DFT results

crystal & symmetry & system & functional & remark & result \\
\hline
Cd$_2$ZnS$_3$ & Cm & - & r²SCAN & - & energy at which optical absorption first reaches 10 per micrometre 3.411 eV; reflectivity R(λ = 589 nm) 19.83 %; 589 nm refractive index 2.582; extinction coefficient κ (λ = 589 nm) 0.229; 193 nm refractive index 2.453; extinction coefficient κ (λ = 193 nm) 1.843 \\
LaTaN2O & Pbcm & neutral Ta vacancy, 40-atom cell & r2SCAN+D3(BJ) & - & cell spin magnetic moment 5 μB; maximum local spin moment 0.775 μB \\
ZrTi$_2$H$_4$ & Fd$\bar{3}$m & hafnium at the titanium position, 1 of 16 replaced & r²SCAN & - & substitution energy E$_{sub}$ 0.4 eV \\
Y$_2$CN$_2$O$_2$ & P6$_3$/mmc & silicon at the carbon position, 1 of 6 replaced & GGA-PBEsol & - & substitution energy E$_{sub}$ 1.8 eV \\
DyNi2P2(1 0 0) surface & I4/mmm, #139 & 3.8 Å thick & r²SCAN & doubtful: the cell isn't fully relaxed & E$_{vac}$ − E$_F$ 3.8 eV \\
MnPt$_3$Sb$_8$ & R$\bar{3}$ & - & GGA-PBEsol & not the ground state & density of states within about 0.4 eV of the Fermi energy 0.382 states/eV per atom; spin polarization around the Fermi energy -37.31 %; G$_{VRH}$ 48.95 GPa; VRH-averaged elastic modulus E 126.4 GPa; elastic constant C$_{11}$ 162.1 GPa; elastic constant C$_{12}$ 64.37 GPa \\
YPdAu$_4$ & R3m & lithium at the gold position (6-fold site), 1 of 16 replaced & GGA-PBEsol & - & density of states within about 0.4 eV of the Fermi energy 0.396 states/eV per atom \\
LaPdIn4 & Cmcm & (110) surface, 13.2 Å film & r²SCAN & - & density of states within about 0.2 eV of the Fermi energy 0.408 states/eV per atom \\
RuCu2O5 & C2/m & - & r²SCAN & - & density of states within about 0.4 eV of the Fermi energy 0.561 states/eV per atom \\
BaZnO$_2$ (barium zinc oxide) & Pnma & (100) facet, 9.0-Å-thick slab & HISS+SOC & - & conduction band minimum below the vacuum level 1.4 eV \\
ScZrPSe(11$\bar{2}$0) surface & R3m & 3.7-Å-thick slab & v2-sregTM & - & density of states within about 0.2 eV of the Fermi energy 0.894 states/eV per atom \\
La2Fe2P2N & C2/m & (110) surface, 3.5 Å film & r²SCAN & - & density of states within about 0.2 eV of the Fermi energy 0.669 states/eV per atom \\